Calculations on MgPt2In [I4/mmm, #139] with optB88-vdW yield a volume per atom of 17 Å^3/atom.
Calculations on Hf2ZrSeTe5 [P3m1, #156] (pressure: 2 GPa) with r²SCAN+D3(BJ) yield a density of states N(E) averaged over approximately E_F ± 0.2 eV of 0.206 states/eV per atom.
With PBEsol+DMFT, we obtain for Hf3Ru6InGa2 [Immm] a long-time d-shell moment in the paramagnet (maximum over sites) of 0.118 μ_B, a max. instantaneous d moment of 1.456 μ_B and a m*/m_band of 1.144.
Calculations on Ba2HgAuAs2 [P-6m2] with SevenNet-0 (machine-learned potential) yield a Voigt–Reuss–Hill shear modulus of 12.03 GPa, an E_Hill of 32.94 GPa, a second-order elastic constant C11 of 67.21 GPa, a second-order elastic constant C12 of 45.07 GPa, a second-order elastic constant C13 of 27.16 GPa and a second-order elastic constant C33 of 53.97 GPa.
With r²SCAN+rVV10, we obtain for TiPt3 [I4/mmm, #139] an E_form of -0.9 eV/atom.
With HSE06, we obtain for HfZrO [P3m1] an elastic-constant Debye temperature T_D of 441.3 K.
With PET-OMAD-S (machine-learned potential), we obtain for NaBaAs [P-6m2] a bulk modulus B_0 of 30 GPa.
Calculations on Y2PdAg [P4/mmm, #123] with PBEsol yield an E_form of -0.6 eV/atom.
Calculations on Hf2AlC MAX phase (lattice fixed to that of Hf2GaC) with HSE06 yield a theoretical energy band gap of 0.0 eV.
Calculations on ordered LaZnAs0.25P0.75 [Imm2, #44] with HSE06 yield a theoretical energy band gap of 0.0 eV.
With PET-MAD-S 1.6+D3(BJ) (machine-learned potential), we obtain for Mg2TaN3 [C2/m, #12] a lowest q = 0 optical phonon frequency ν_opt (minus sign if imaginary) of 46.11 cm^-1.
Calculations on YHfN2 [R-3m, #166] with PET-OMAD-S (machine-learned potential) yield a second-order elastic constant C44 of 171.0 GPa, a polycrystalline Poisson's ratio ν (Hill average) of 0.202, a polycrystalline longitudinal sound velocity of 6.413 km/s, a polycrystalline shear wave velocity of 3.918 km/s and an elastic-constant Debye temperature T_D of 554.0 K.